Simulation summary

We ran optB88-vdW//rev-vdW-DF2 on MoBr4(ads) → MoBr3(ads) + Br(ads) on Mo(110) at an O precoverage of 10.7 nm⁻² (periodic surface cell of 1.12 square nanometres) (remark: the same calculation in rev-vdW-DF2 missed its lab check on clean surfaces' barriers; the layer has a lower arrangement that the search missed; the layer rearranges into a higher form than its reference, and a lower one may exist; the clean surface's value is doubtful) and found that its coverage-induced shift of the transition-state energy from its clean-surface value, both relative to the gas phase is 3.36 eV.
When the reaction Ru(cod)(CO)3* → Ru(cod)(CO)2* + CO* on Ru(0001) precovered with 7.5 CO per nm² (1.59 nm² cell, cod: 1,5-cyclooctadiene) is calculated with rev-vdW-DF2 (remark: this method missed its lab check on clean surfaces' barriers; the clean surface's value is doubtful), the coverage-induced shift of the transition-state energy from its clean-surface value, both relative to the gas phase is 0.57 eV.
When the reaction Rh(EtCp)(chd)* → Rh(cyclo[CH2CHCHCHCHCH])(EtCp)* + H* on Rh(211) precovered with 7.3 CO per nm² (1.78 nm² cell, chd: 1,3-cyclohexadiene) is calculated with RPBE//rev-vdW-DF2 (remark: the barrier may be far too high, as the path may not begin at the reactant's lowest pose; the barrier may be too low, as DFT didn't follow the whole path; it binds differently on the clean surface), the coverage-induced shift of the transition-state energy from its clean-surface value, both relative to the gas phase is 2.97 eV.
When the reaction O2* → 2 O* on Ir(111) precovered with 3.1 acac per nm² (1.61 nm² cell, acac: acetylacetonate) is calculated with optB88-vdW//rev-vdW-DF2 (remark: the same calculation in rev-vdW-DF2 missed its lab check on clean surfaces' barriers; the layer has a lower arrangement that the search missed; counts from the reactant's rearranged layer; the search may have missed a lower arrangement of the layer; the clean surface's cell may differ in width), the coverage-induced shift of the transition-state energy from its clean-surface value, both relative to the gas phase is 0.05 eV.
When the reaction SiH3CH3* → CH3* + SiH3* on Ni/Si-terminated NiSi(111) precovered with 1.9 Me-amd per nm² (1.54 nm² cell, Me-amd: N,N'-dimethylacetamidinate) is calculated with rev-vdW-DF2 (remark: this method missed its lab check on clean surfaces' barriers; the barrier may be too high, as the path starts above the reactants' lowest state; the layer rearranges into a higher form than its reference, and a lower one may exist; the search may have missed a lower arrangement of the layer; the clean surface was searched harder than the layer; only an estimate, as no saddle converged; the clean surface's cell may differ in width; it binds differently on the clean surface), the coverage-induced shift of the transition-state energy from its clean-surface value, both relative to the gas phase is 0.43 eV.